compound & symmetry & system & theory & theoretical widest band gap in the vicinity of the Fermi level [eV] & theoretical highest occupied to lowest unoccupied eigenvalue gap [eV] \\
\hline
Sr2LaTaO6 & P21/c & Sc substituting for La, 1 in 4 & DD-PBE0 & 5.776 & 5.776 \\